Simulation summary

LDA run on Al3 As3 In2 P2 (R3m) finished: calculated smallest direct gap = 0.828 eV
r2SCAN run on Ba1 S1(11-20) surface (P63/mmc), d_slab = 8.7 Å finished: ionization potential = 4.3 eV [experiment: Ba1 S1 (cubic, Fm-3m): ionisation energy = 4.9 eV (298 K, photoelectric threshold)]
vdW-DF run on Al1 Cu1(11-20) surface (R-3m), d_slab = 5.6 Å finished: calculated band gap = 0.0 eV [experiment: bulk Al1 Cu1 (body-centered orthorhombic): band gap = 0 eV (metallic, no gap)]
MACE-MPA-0 (machine-learned potential) run on Co1 Mn1 Ni3 Pt3 (P4mm) finished: elastic constant C44 = 113.6 GPa, Poisson's ratio (Hill average) = 0.310
PBEsol run on P2 W1 (Cmc21), substitutional S impurity at the P site (4-fold site), substituted fraction x = 1/24 finished: substitution energy = 0.3 eV
PBEsol run on ordered Ge0.1Si0.9 (I-4m2) finished: lattice constant a = 3.862 Å, lattice constant c = 27.22 Å
PBEsol run on Ti2InN (P63/mmc), Zn substituting for In, 1 in 8 finished: substitution energy = 0.1 eV
PBE+D3(BJ) run on NiSe (P4/nmm), sheet, 4 layers finished: density of states within about 0.2 eV of the Fermi level = 1.186 states/eV per atom
r2SCAN+D3(BJ) run on S1 Se3 Sn1 Ti1 (Pm) finished: lattice constant a = 6.026 Å, lattice constant b = 3.639 Å, lattice constant c = 6.454 Å, β of the conventional cell = 90.71 °
PET-OMat-S (machine-learned potential) run on Co1 Hf1 Ni1 Si2(100) surface (P4/nmm), d_slab = 3.7 Å finished: surface energy = 2.1 J/m²
revPBE run on Al6 Ga1 N8 Sc1 (F-43m) (remark: doubtful: it includes the strain energy of another functional's geometry) finished: energy of formation = -1.1 eV per atom
PBE0@PBE run on Se1 Zn1, (10-10) slab, film thickness ~10 Å finished: calculated band gap = 3.3 eV